non-crystalline HfO2 with 6.7 surface OH groups per square nanometer, reaction Hf(NMe2)4 → HfC8H24N4(H)* (in which the surface's O-H bond parts, with what it took from the surface in brackets; Hf(NMe2)4 = tetrakis(dimethylamido)hafnium) at a full inhibitor layer of 1-hexyne (bound by BuCCH + OH* → C6H9* + H2O; 5.0 per nm²), less one molecule per cell,, 1.19 nm² supercell, gas pressure 10 Pa by transition-state theory on ωB97M-V//r²SCAN+rVV10 (remark: not checked against measurements; from a constrained structure, not a true saddle; one patch of a glass that a learned potential made; the top may be a constrained point on the way into the layer; with estimated vibrations) => Arrhenius activation energy of the reaction from the adsorbed state (250 °C) 0.21 eV, log10 of the rate constant of the reaction from the adsorbed state in s⁻¹ (250 °C) 5.5, log10 of the reverse rate constant in s⁻¹ (250 °C) 8.7, log10 of the forward rate per site in s⁻¹, ignoring the reverse reaction (250 °C) -0.9